formula	symmetry	functional	shear modulus [GPa]	Young's modulus [GPa]
Sc2Ge2O7	P-1	r²SCAN	59	158
monoclinic ordered InTe0.5Se0.5	Pm	r²SCAN	10	25
triclinic Mo2GaLiO8	P-1	r²SCAN	32	81
Rb3BP2	C2/c	r²SCAN+rVV10	9	23
cubic BeZn3Te4	P-43m	r²SCAN+rVV10	28	72
tetragonal Rh2Li2C	P4/mmm	r²SCAN+rVV10	62	159
cubic Sc4PS3	Pm-3m	r²SCAN	67	166
Sc4NiIr3	I4/mmm	r²SCAN	65	173
Gd3ScO	Pm-3m	r²SCAN	35	88
MgZn4Te5	P3m1	r²SCAN	21	55
monoclinic CsAs3O8	C2/c	r²SCAN+rVV10	29	77
trigonal OsNiBa2O6	P-3m1	r²SCAN	51	136
monoclinic TiScN2	C2/m	r²SCAN	190	456
cubic ordered Hf0.25Ti0.75C	Pm-3m	r²SCAN	190	455
thortveitite-type Cd2As2O7	-	r²SCAN	36	96
trigonal Nb2ZrC3	P-3m1	r²SCAN	204	493